First-principles data

* In₂AlNSb₂ in I4̄m2, (100) slab, film 8.2 angstroms in thickness: PBEsol work function φ 4.30 eV
* HfSnSe₄, 2D sheet: PBEsol work function φ 5.86 eV
* LuNbSe₆ in Pm, 2D sheet, 1-layer-thick film: vdW-DF-C09 (remark: doubtful) work function φ 5.62 eV
* niobium carbide, thin film exposing the (001) face, ~9 Å thick, outermost Nb replaced by Mo: PBE work function φ 4.12 eV